DFT results

At the PET-OMat-S (machine-learned potential) level, Al5CuNiPt [P4mm] shows a second-order elastic constant C44 of 24.78 GPa, a ν_VRH of 0.389, a longitudinal sound speed in the polycrystalline material of 4.818 km s⁻¹, a shear sound speed (polycrystalline) of 2.055 km s⁻¹ and a θ_D from elastic constants of 285.9 K.
According to MACE-MPA-0 (machine-learned potential), AuIn8Sc2 [P4/mmm] has a second-order elastic constant C44 of 10.42 GPa, a ν_VRH of 0.390, a longitudinal sound speed in the polycrystalline material of 3.244 km s⁻¹, a shear sound speed (polycrystalline) of 1.377 km s⁻¹ and a θ_D from elastic constants of 160.8 K.
At the PET-OMat-S (machine-learned potential) level, Cu4EuSn2 [I4/mcm] shows a second-order elastic constant C44 of 29.39 GPa, a ν_VRH of 0.351, a longitudinal sound speed in the polycrystalline material of 3.715 km s⁻¹, a shear sound speed (polycrystalline) of 1.778 km s⁻¹ and a θ_D from elastic constants of 225.3 K.
At the r2SCAN+rVV10 level, PtS2 (platinum(IV) sulfide) [P63mc] (on the lattice of PbS2) shows a second-order elastic constant C44 of 8.19 GPa.
According to PET-OMat-S (machine-learned potential), MoO12Sc6 [R-3] has a second-order elastic constant C44 of 88.30 GPa, a ν_VRH of 0.304, a longitudinal sound speed in the polycrystalline material of 7.810 km s⁻¹, a shear sound speed (polycrystalline) of 4.144 km s⁻¹ and a θ_D from elastic constants of 609.0 K.
At the PET-OMat-S (machine-learned potential) level, Ag5Lu4Zr [P4/mmm] (on the lattice of Sc4ZrAg5) shows a second-order elastic constant C44 of 51.24 GPa, a ν_VRH of 0.370, a longitudinal sound speed in the polycrystalline material of 3.793 km s⁻¹, a shear sound speed (polycrystalline) of 1.722 km s⁻¹ and a θ_D from elastic constants of 211.8 K.
According to r2SCAN meta-GGA, BiIn2P [P-4m2] has a second-order elastic constant C44 of 25.87 GPa, a ν_VRH of 0.305, a longitudinal sound speed in the polycrystalline material of 3.543 km s⁻¹, a shear sound speed (polycrystalline) of 1.876 km s⁻¹ and a θ_D from elastic constants of 197.4 K.
According to SevenNet-l3i5 (machine-learned potential), NiO6PtSr2 [R-3] has a second-order elastic constant C44 of 36.44 GPa, a ν_VRH of 0.388, a longitudinal sound speed in the polycrystalline material of 5.053 km s⁻¹, a shear sound speed (polycrystalline) of 2.161 km s⁻¹ and a θ_D from elastic constants of 310.8 K.